Task: estimate the DFT-HSE06 result for tetragonal MoO4Sr.
Answer: computed min. direct gap 5.41 eV, computed band gap including spin-orbit coupling 5.41 eV, D_calc 4.65 g/cm3 and signed distance to the hull of all other phases (positive above) -267 meV atom⁻¹
In the lab, it shows a density of 4.701 g/cm³ (tetragonal, 298 K).

Q: What does DFT-HSE06 give for As6Ge6Mo3S15Se2Te5W8 (space group P3)?
A: The computed min. direct gap is 0.82 eV.